| Formula | Case | Theory | Remark | Result |
|---|---|---|---|---|
| Ga-Zn-O in the amorphous phase (Ga:Zn at. ratio 1:5) | O atom (neighbours Zn at 1.94 Å (which has 4 O), Zn at 1.97 Å (4 O), Zn at 2.03 Å (4 O), Zn at 2.07 Å (5 O)), undefected host, quenched structure no. 4, broadening width 1 eV, energies corrected to reproduce the experimental peak in ZnO | LAK with a full core hole on r2SCAN geometries | not checked against measurements; a learned potential made the glass | O K-edge σ$_{abs}$ at peak 1 of 3 1.05 Mb; O K-edge XAS intensity at the top of peak 2 of 3 (as a cross section) 0.99 Mb; O K-edge absorption cross section at the 3rd of 3 peaks 0.38 Mb |
| In-Zn-O in the amorphous phase (In:Zn at. ratio 2:1) | O atom (neighbours In at 2.00 Å (which has 4 O), In at 2.08 Å (5 O), In at 2.11 Å (5 O)), undefected host, quenched structure no. 7, broadening width 1 eV, energies corrected to reproduce the experimental peak in ZnO | LAK with a full core hole on r2SCAN geometries | not checked against measurements; a learned potential made the glass | O K-edge peak absorption cross section (single peak) 1.06 Mb |
| amorphous 1:3:6 indium-gallium-zinc oxide | O atom (neighbours Ga at 1.83 Å (which has 4 O), Zn at 1.85 Å (3 O), Zn at 2.01 Å (4 O); 2.59 Å from the defect) at an O vacancy (charge 0; the missing O was bonded to 2 Ga and 1 Zn; nearest metals Ga at 1.5 Å, Ga at 1.6 Å, Zn at 2.4 Å, Ga at 3.3 Å and Zn at 3.5 Å), broadening of 1 eV, energy axis shifted so the ZnO peak matches experiment | LAK with a full core hole on r2SCAN geometries | not checked against measurements; a learned potential made the glass | O K-edge σ$_{abs}$ at peak 1 of 3 1.03 Mb; O K-edge XAS intensity at the top of peak 2 of 3 (as a cross section) 0.69 Mb; O K-edge absorption cross section at the 3rd of 3 peaks 0.49 Mb |
| In-Zn-O in the amorphous phase (In:Zn at. ratio 1:3) | O atom (neighbours Zn at 1.90 Å (which has 4 O), Zn at 1.94 Å (4 O), In at 2.11 Å (5 O), Zn at 2.44 Å (5 O)), undefected host, quenched structure no. 7, broadening width 1 eV, energies corrected to reproduce the experimental peak in ZnO | LAK with a full core hole on r2SCAN geometries | not checked against measurements; a learned potential made the glass | O K-edge σ$_{abs}$ at peak 1 of 3 0.96 Mb; O K-edge XAS intensity at the top of peak 2 of 3 (as a cross section) 0.87 Mb; O K-edge absorption cross section at the 3rd of 3 peaks 0.41 Mb |